Simulation summary

PBEsol on HSE06 geometries predicts that a La atom occupying a Hf lattice site complexed with a Ga atom occupying a Hf lattice site in ordered Hf0.5Zr0.5O2 (Pc) (polar orthorhombic phase, Hf and Zr in alternate (001) planes, charge -1, spin 1/2, about C1 symmetry, nucleus: Zr with 7 O at 2.05 to 2.32 Å, 2.15 Å from the atom with the most spin) (remark: this charge is never the stable one) has a ⁹¹Zr quadrupole coupling constant CQ of 25.9 MHz and a Voronoi spin population of the atom of 0.008 electrons.
PBEsol on HSE06 geometries gives a P atom occupying a Si lattice site complexed with an Al atom occupying a Si lattice site in zircon-type ZrSiO4 (charge +1, spin 1/2, about Cs symmetry, nucleus: Zr with 8 O at 2.07 to 2.30 Å, 2.23 Å from the atom with the most spin) a ⁹¹Zr quadrupole coupling constant CQ of 11.3 MHz and a Voronoi spin population of the atom of -0.009 electrons.
HSE06 gives a Sc atom occupying a Zr lattice site complexed with a Nb atom occupying a Zr lattice site in monoclinic ZrO2 (P21/c) (charge -1, spin 1/2, about C1 symmetry, nucleus: Zr with 7 O at 2.04 to 2.29 Å, 3.41 Å from the atom with the most spin) (remark: not checked against measurements) a ⁹¹Zr quadrupole coupling constant CQ of -24.4 MHz and a quadrupolar asymmetry parameter ηQ of 0.29.
HSE06 predicts that Ga on Al's site next to Zr on Al's site in alpha-Al2O3 (R-3c) (charge 0, spin 1/2, about C1 symmetry, nucleus: Zr with 6 O at 2.00 to 2.19 Å, part of the defect and with the most spin) (remark: not checked against measurements; this charge is never the stable one) has a ⁹¹Zr quadrupole coupling constant CQ of -48.3 MHz and a quadrupolar asymmetry parameter ηQ of 0.23.
r2SCAN on HSE06 geometries predicts that a Zr atom occupying an Al lattice site complexed with an O atom occupying a N lattice site in AlN (charge 0, spin 1, about Cs symmetry, nucleus: Zr with 4 N at 2.10 to 2.69 Å and 1 O at 2.21 Å, part of the defect and with the most spin) (remark: not checked against measurements; the ground state is unsure) has a ⁹¹Zr quadrupole coupling constant CQ of -13.0 MHz.
DD-PBE0 on HSE06 geometries gives C on O's site next to Zr on Hf's site in HfO2 (Pca21) (charge +1, spin 1/2, on the O site with 4 Hf at a mean 2.18 Å, about C1 symmetry, nucleus: Zr with 7 O at 1.97 to 2.80 Å and 1 C at 2.25 Å, part of the defect, 2.25 Å from the atom with the most spin) (remark: the electron may be partly the host's own) a ⁹¹Zr quadrupole coupling constant CQ of 49.5 MHz and a Voronoi spin population of the atom of 0.001 electrons.
HSE06 predicts that a Zr atom occupying a Si lattice site complexed with a Ge atom occupying a Si lattice site in low quartz (SiO2) (charge -1, spin 1/2, about C1 symmetry, nucleus: Zr with 5 O at 1.92 to 2.57 Å, part of the defect, 3.15 Å from the atom with the most spin) (remark: a lower, rearranged state exists) has a ⁹¹Zr quadrupole coupling constant CQ of 70.9 MHz, a quadrupolar asymmetry parameter ηQ of 0.33, a Voronoi spin population of the atom of 0.002 electrons, an integrated s spin density inside the atomic PAW sphere of 0.001 electrons and a d-orbital spin population in the atom's PAW sphere of 0.001 electrons.
r2SCAN on HSE06 geometries gives a Zr atom occupying a La lattice site complexed with a Si atom occupying a La lattice site in hexagonal La2O3 (P-3m1) (charge +1, spin 1/2, about Cs symmetry, nucleus: Zr with 5 O at 2.04 to 2.45 Å and 1 Si at 3.09 Å, part of the defect and with the most spin) (remark: not checked against measurements; this charge is never the stable one) a ⁹¹Zr quadrupole coupling constant CQ of -74.2 MHz.